First-principles data

When Ag4 Ca5 Zn1 [P4/mmm] is calculated with r2SCAN meta-GGA, the formation enthalpy is -0.27 eV/atom. We ran TM on Ca1 P1 Pt1 [Pmc2$_1$] (remark: doubtful: it includes the strain energy of another functional's geometry) and found that its formation enthalpy is -1.07 eV/atom. We ran DFT (PBEsol) on EuZn2 [Imma] and found that its formation enthalpy is -0.32 eV/atom. When URuSn [P-62m] is calculated with PET-OMat-S (machine-learned potential), the formation enthalpy is -0.26 eV/atom. We ran PET-OMAD-S (machine-learned potential) on Li1 Ru1 Zn1 Zr3 [I4/mmm] and found that its formation enthalpy is -0.21 eV/atom. We ran optB88-vdW on TaNb3Ru4 [I4/mmm] (remark: doubtful: it includes the strain energy of another functional's geometry) and found that its formation enthalpy is -0.23 eV/atom. We ran vdW-DF3-opt1 on Ba1 Ga2 Ir1 [R$\bar{3}$m] (remark: doubtful: it includes the strain energy of another functional's geometry) and found that its formation enthalpy is -0.50 eV/atom. We ran r2SCAN meta-GGA on ordered In$_{0.5}$Ga$_{0.5}$Se$_{0.125}$S$_{0.125}$Te$_{0.75}$ [Pm] (remark: doubtful: it includes the strain energy of another functional's geometry) and found that its formation enthalpy is -0.32 eV/atom. When Al1 Y2 Zn1 [Fm$\bar{3}$m] is calculated with DFT (PBEsol), the formation enthalpy is -0.41 eV/atom. We ran r2SCAN+SOC on Bi1 Ir1 Y1 [P$\bar{6}$2m] (remark: doubtful: it includes the strain energy of another functional's geometry) and found that its formation enthalpy is -0.65 eV/atom. When ordered Mg$_{0.25}$Cd$_{0.75}$S$_{0.5}$Te$_{0.5}$ [Cm] is calculated with DFT (PBEsol), the formation enthalpy is -0.65 eV/atom. We ran SCAN on Ga3 O9 Sc1 Y2 [P6$_3$] (remark: doubtful: it includes the strain energy of another functional's geometry) and found that its formation enthalpy is -3.05 eV/atom. We ran PET-OMat-S (machine-learned potential) on Pt4Al5In [Cm] and found that its formation enthalpy is -0.88 eV/atom. When Se2 Te1 Zn3 [I$\bar{4}$m2] is calculated with r2SCAN+SOC (remark: doubtful: it includes the strain energy of another functional's geometry), the formation enthalpy is -0.73 eV/atom. We ran r2SCAN+SOC on P1 Sr2 [R$\bar{3}$m] and found that its formation enthalpy is -1.02 eV/atom. We ran r2SCAN meta-GGA on Co2Ag2Cu [R3m] and found that its formation enthalpy is 0.34 eV/atom. We ran r2SCAN+rVV10 on HfSn2PtSe8 [Cm] (remark: doubtful: it includes the strain energy of another functional's geometry) and found that its formation enthalpy is -0.70 eV/atom. We ran r2SCAN meta-GGA on Hf4Ag3AuCu16 [P-43m] and found that its formation enthalpy is -0.18 eV/atom. When ordered Zr$_{0.75}$Ti$_{0.25}$MoGe [Pm] is calculated with DFT (PBEsol), the formation enthalpy is -0.61 eV/atom. When As7 P5 Te12 [Cm] is calculated with SevenNet-0+D3(BJ) (machine-learned potential) (remark: doubtful: it relaxed to a cell whose proportions differ from the given one's by over 8%), the formation enthalpy is 0.08 eV/atom. When Ca3LaAl8 [R3m] is calculated with HSE06 hybrid DFT, the formation enthalpy is -0.39 eV/atom. When Cd2 Hg1 Se2 Te1 [Cm] is calculated with SG4 (remark: doubtful: it includes the strain energy of another functional's geometry), the formation enthalpy is -0.35 eV/atom. We ran PET-MAD-S 1.6 (machine-learned potential) on Cd5 Se6 Zn1 [P31m] and found that its formation enthalpy is -0.78 eV/atom. We ran r2SCAN meta-GGA on Al3 O2 S1 Y9 [P$\bar{3}$m1] and found that its formation enthalpy is -1.30 eV/atom.